At the ωB97M-V//r²SCAN+rVV10 level, the reaction [C2H3O2]* + WF6 → F* + [C2H3O2]WF5 at a full inhibitor layer of acetic acid (bound by AcOH + OH* → C2H3O2* + H2O; 3.4 per nm²), less one molecule per cell, on amorphous SiO₂ film surface with an areal OH density of 4.1/nm² (1.45 nm² surface unit cell) (remark: not checked against measurements; an unconfirmed saddle; one patch of a glass that a learned potential made; the slab has a lower form) shows a transition-state energy (relative to the separated reactants) of 0.26 eV and an activation barrier (from the adsorbed state) of 0.64 eV.

At the ωB97M-V//PBE0-D3(BJ) level, the gas-phase reaction B(OEt)3 → BH(OEt)2 + MeCHO (remark: not checked against measurements) shows an activation enthalpy at 298 K (one step) of 284.7 kJ/mol, a Gibbs energy of activation at 298 K and 1 bar (one step) of 282 kJ/mol, a Gibbs energy of activation at 500 K and 1 bar (one step) of 279 kJ/mol and a Gibbs energy of activation at 700 K and 1 bar (one step) of 277 kJ/mol.

At the r²SCAN+rVV10//rev-vdW-DF2 level, the decomposition of surface-bound C₂H₄ to surface-bound CH₂CH and hydrogen adatom on Rh(211) (remark: not checked against measurements; the slab's lower magnetic state isn't used) shows a reaction energy (each species adsorbed separately) of -0.04 eV.

At the PBEsol on r²SCAN geometries level, W on Ir's site at the coherent twin boundary on (111) in Ir (Fm-3m) (remark: not checked against measurements; the reference site may not be converged) shows a segregation energy (on the site nearest the fault plane, negative if bound) of -0.106 eV and a segregation energy (on the lowest site near the fault, negative if bound) of -0.126 eV.